| compound | space group | system | experimental value | functional | remark | ε(0) |
|---|---|---|---|---|---|---|
| NaMgF3 | Pnma | +1.5% biaxial strain in the (001) plane | - | PBEsol | - | 8 |
| Rb2PdBr4 | P4/mmm | same cell size and shape as K2PdBr4 | - | PBEsol | doubtful | 5 |
| cubic AlSb | - | [111] axis strained by -3%, remaining dimensions unchanged | unstrained AlSb (F-43m): static permittivity = 11 (300 K) | PBE | doubtful | 13 |
| RbKCl2 | P4/mmm | uniaxial strain ∥ [001]: -2.4% | - | PBE | - | 9 |
| BeTeO4 | I-4 | under +5.4% shear between [100] and [001] | - | r²SCAN | - | 5 |
| ZrO2 | P4_2/nmc | at a pressure of 1.5 GPa | ZrO2 (tetragonal, P42/nmc) at ambient pressure: static permittivity = 26 (ceramic, 298 K, at 100 kHz) | r²SCAN | - | 50 |
| SiGe | P-6m2 | -1.6% biaxial strain parallel to (0001) | - | r²SCAN | doubtful | 13 |
| zinc-blende AlP | F-43m | at 1.5 GPa | AlP (zincblende, F-43m) at ambient pressure: static permittivity = 9.8 | PBEsol | - | 10 |
| wurtzite AlN | - | at a pressure of 9 GPa | AlN (wurtzite, P63mc) at ambient pressure: static permittivity = 8.5 (approximate) | PBE | - | 8 |
| BaCdAsF | P4/nmm | +1% uniaxial strain along [001] | - | PBEsol | doubtful | 19 |
| Li2ClBr | P3m1 | +2% (0001) biaxial strain, out-of-plane dimension fixed | - | revPBE+D3(BJ) | - | 5 |
| InI3O9 | P63 | - | - | r²SCAN | - | 7 |
| InGaO3 | P6_3/mmc | - | - | PBE | - | 13 |
| cubic SrF2 | Fm-3m | - | static permittivity = 6.48 | PBEsol | - | 7 |
| rutile-type CaBr2 | P4_2/mnm | - | - | PBEsol | - | 8 |
| CuAu-ordered GaAlN2 | - | - | - | PBE | - | 10 |